{"compound": "LaPt4Zn", "space_group": "F-43m", "method": "r2SCAN", "mean density of states in a window of roughly ±0.2 eV centred on E_F [states/eV per atom]": 0.337, "direction-averaged ω_p [eV]": 3.979, "mean ρ_0 × λ over crystal directions [10⁻¹⁶ Ω m²]": 18.19}
{"compound": "CuIn4Ir", "space_group": "P4/mmm", "method": "PBEsol", "mean density of states in a window of roughly ±0.2 eV centred on E_F [states/eV per atom]": 0.473, "direction-averaged ω_p [eV]": 6.689, "intraband plasma frequency ω_p (E ∥ ab) [eV]": 6.843, "c-axis Drude plasma frequency [eV]": 6.368, "mean ρ_0 × λ over crystal directions [10⁻¹⁶ Ω m²]": 10.10, "(ρλ)_ab [10⁻¹⁶ Ω m²]": 9.744}
{"compound": "ZrTiTa2Mo6", "space_group": "Amm2", "system": "-1% biaxial strain in the (001) plane", "method": "r2SCAN+SOC", "mean density of states in a window of roughly ±0.2 eV centred on E_F [states/eV per atom]": 0.817}
{"compound": "AsYZn", "space_group": "P-6m2", "method": "r2SCAN", "mean density of states in a window of roughly ±0.2 eV centred on E_F [states/eV per atom]": 0.143, "c-axis Drude plasma frequency [eV]": 2.347, "mean ρ_0 × λ over crystal directions [10⁻¹⁶ Ω m²]": 59.38, "(ρλ)_ab [10⁻¹⁶ Ω m²]": 66.92, "ρλ along the c-axis [10⁻¹⁶ Ω m²]": 48.47, "average electron speed at the Fermi level [10⁵ m/s]": 5.134}